DFT results

formula; symmetry; method; result
Fe4PdNi5; Pmmm; PBEsol; "density of states within about 0.2 eV of the Fermi level 0.728 states/eV per atom; spin polarisation near the Fermi level -48.15 %; shear modulus (Hill average) 93.75 GPa; Young's modulus (Hill average) 245.2 GPa; largest spin moment on one atom 2.766 μB; Poisson's ratio (Hill average) 0.308"
calcium silver bismuth antimonide (Ca₄Ag₄BiSb₃); Pm, monoclinic; r²SCAN+D3(BJ)-ATM; volume 24.9 Å³ per atom